First-principles data

B2 RuSc by LAK => density of states within about 0.4 eV of the Fermi level 0.829 states/eV per atom
Zn2AgPd (No. 123) by DFT (r2SCAN) => density of states within about 0.4 eV of the Fermi level 0.303 states/eV per atom
Al2In (No. 164), Ge_{Al} defect, 1 in 18 by DFT (PBEsol) => density of states within about 0.4 eV of the Fermi level 0.419 states/eV per atom
Ag8Pt (No. 139), Pd_{Ag} defect (next to 10 Ag and 2 Pt), 1 in 24 by DFT (r2SCAN) => density of states within about 0.4 eV of the Fermi level 0.259 states/eV per atom
AlAu (No. 62) by hybrid DFT (HSE06) => density of states within about 0.4 eV of the Fermi level 0.203 states/eV per atom
V2Nb3N5 (No. 187) by optB88-vdW => density of states within about 0.4 eV of the Fermi level 0.214 states/eV per atom
ZnAuHf4C2 (No. 187), neutral V_{Zn} defect, 32-atom cell by r²SCAN+SOC => density of states within about 0.4 eV of the Fermi level 0.551 states/eV per atom
InAu12Pd3 (No. 123), Zn_{Pd} defect (site 1 of 2), 1 in 6 by hybrid DFT (HSE06) => density of states within about 0.4 eV of the Fermi level 0.272 states/eV per atom
Sn3AuPd4Ba2 (No. 21) by DFT (r2SCAN) => density of states within about 0.4 eV of the Fermi level 0.523 states/eV per atom
AgCa5 (No. 12), neutral V_{Ag} defect, 36-atom cell by MS-PBEl => density of states within about 0.4 eV of the Fermi level 1.031 states/eV per atom
güggenite (Cu2MgO3), Ir_{Mg} defect, 1 in 8 by N12 (remark: doubtful) => density of states within about 0.4 eV of the Fermi level 0.431 states/eV per atom, net spin moment of the cell 0.001 μB
Y2La9Ca (No. 123), neutral V_{La} defect (site 1 of 4), 24-atom cell by hybrid DFT (HSE06) => density of states within about 0.4 eV of the Fermi level 1.274 states/eV per atom